Calculated properties

r2SCAN meta-GGA run on TaCo4Ga3 (I4/mmm) finished: formation energy = -0.3 eV/atom